Computed values

compound; space group; functional; result
cubic ZrNiRuAl; F-43m; r²SCAN; "Ni magnetic moment 0.44 μ_B; Ru magnetic moment 0.20 μ_B"
BaEuAg2S2F2; P4mm; r²SCAN; "Bader partial charge averaged over Ag sites 0.29 e; Bader partial charge averaged over Ba sites 1.58 e; Bader partial charge averaged over Eu sites 1.66 e; Bader partial charge averaged over S sites -1.06 e; Bader partial charge averaged over F sites -0.85 e"
tetragonal Mn3Ga; P4mm; r²SCAN; "absorptive part of the interband relative permittivity at 3 eV 12; absorptive part of the interband relative permittivity at 5 eV 7.9"
cubic TiNbCrMn; F-43m; r²SCAN; "saturation magnetization 0.34 T; spin polarization at the Fermi level -72 %"